Calculated properties

Task: estimate the transition-state theory on rev-vdW-DF2//r2SCAN+rVV10 result for H2 adsorbed on amorphous SiO2 with 4.1 OH per nm², carrying the product of O-H* + MoO2Br2 → O-MoO2Br* + HBr (1.45 nm² cell) (remark: not checked against measurements; one patch of a glass that a learned potential made; the slab has a lower form).
Answer: Arrhenius activation energy of molecular desorption (250 °C) 0.06 eV, log10 of the rate constant of molecular desorption in s⁻¹ (150 °C) 12.3, log10 of the rate constant of molecular desorption in s⁻¹ (250 °C) 12.5, log10 of the rate constant of molecular desorption in s⁻¹ (350 °C) 12.6 and log10 of the rate constant of molecular desorption in s⁻¹ (450 °C) 12.6